DFT results

MACE-MPA-0 (machine-learned potential) gives CdHgZnSe$_3$ (No. 44) (-1.5% uniaxial strain along [100]) a volume per atom of 28.0 Å³/atom.